Simulation summary

According to PBEsol on rescaled r²SCAN geometries, the V_N–O complex in TaTiN$_2$ in I4$_1$/amd (O with 3 Ta, 3 Ti, 2 N neighbours, energy includes forming the N vacancy, O source H$_2$O with H$_2$ as by-product, removed N to the pure element) (remark: not checked against measurements; the real crystal is probably full of vacancies, unlike this ideal one) has a dissolution energy neglecting zero-point vibrations of 1.52 eV and a ΔE$_{sol}$ (with r2SCAN ZPE correction) of 1.28 eV.
According to DFT (r2SCAN), Sb on Ti's site in Ti2N in P42/mnm (remark: not checked against measurements; may not be converged with the cell's size) has a heat of solution of antimony (references: bulk Sb and bulk Ti) of 4.56 eV.
At the r²SCAN+rVV10 level, one HF molecule in hydrogenated silicon-rich silicon nitride (SRN, a-SiN:H, H atomic fraction 13%) represented by Si$_{52}$N$_{56}$H$_{16}$ (guest in the most stable position of one cell, its centre 2.36 Å from the nearest atom of the empty glass, nearest guest–host pair H–N at 1.64 Å) (remark: not checked against measurements; the glass is a bond-switching model; for the intact gas, which may also react with the glass) shows a solution energy E$_{sol}$ (gas-phase reference, negative = bound) of -0.55 eV and a ZPE correction to the solution energy of 0.07 eV.
According to RPBE on r²SCAN geometries, Ru in an interstitial position in IrSi (iridium monosilicide) in Pnma (remark: not checked against measurements) has a Ru defect formation energy (reference: elemental bulk Ru) of 2.04 eV.